Computed values

[PBEsol+D3(BJ)+SOC] MgHg₃STe₃ (R3m) (remark: doubtful: it includes the strain energy of another functional's geometry): ΔHf = -0.23 eV per atom
[GGA-PBEsol] CoRh (P3̄m1): ΔHf = 0.07 eV per atom